## CuHgInTe3 (C222_1), V_{Cu}⁰
r²SCAN+rVV10 results
change in total supercell magnetisation on introducing a vacancy: 0.00 Bohr magnetons

## forsterite (Mg2O4Si), V_{Si}⁰
r²SCAN results
change in total supercell magnetisation on introducing a vacancy: 0.00 Bohr magnetons

## CuAu (Imma), neutral Cu vacancy
r²SCAN results
change in total supercell magnetisation on introducing a vacancy: 0.00 Bohr magnetons

## Ba3CaNb2O9 (P-3m1), V_{Nb}⁰
r²SCAN results
change in total supercell magnetisation on introducing a vacancy: 1 Bohr magnetons

## O6SnTi2 (P-31m), V_{O}⁰
r²SCAN results
change in total supercell magnetisation on introducing a vacancy: 0.00 Bohr magnetons

## SSe4Zn5 (R3m), V_{Se}⁰
HSE results
change in total supercell magnetisation on introducing a vacancy: 0.00 Bohr magnetons

## Cd2MgTe4Zn (I-4), V_{Te}⁰
r²SCAN+rVV10 results
change in total supercell magnetisation on introducing a vacancy: 0.00 Bohr magnetons

## CdSe2Zn (P-4m2), V_{Zn}⁰
r²SCAN results
change in total supercell magnetisation on introducing a vacancy: 0.00 Bohr magnetons

## IrO6Sc3 (R-3), V_{O}⁰
r²SCAN results
change in total supercell magnetisation on introducing a vacancy: 0.00 Bohr magnetons

## MnO6Ti2Zn (R3), V_{Ti}⁰
r²SCAN+U results
change in total supercell magnetisation on introducing a vacancy: 2 Bohr magnetons

## BiSbTe3 (P2/m), V_{Sb}⁰
r²SCAN+rVV10 results
change in total supercell magnetisation on introducing a vacancy: 0.00 Bohr magnetons

## Cu2In2S5Zn (Cm), V_{S}⁰
r²SCAN results
change in total supercell magnetisation on introducing a vacancy: 0.00 Bohr magnetons

## S4SiZn2 (I-42m), V_{S}⁰
r²SCAN results
change in total supercell magnetisation on introducing a vacancy: 0.00 Bohr magnetons

## PrGaO3 (Pnma), neutral O vacancy
HSE results
remark: 4f moments left out
change in total supercell magnetisation on introducing a vacancy: 0.00 Bohr magnetons

## AgIn2Sc (P4/mmm), V_{In}⁰
r²SCAN results
change in total supercell magnetisation on introducing a vacancy: 0.00 Bohr magnetons

## NiPt3 (R-3m), V_{Ni}⁰
r²SCAN results
change in total supercell magnetisation on introducing a vacancy: -2.45 Bohr magnetons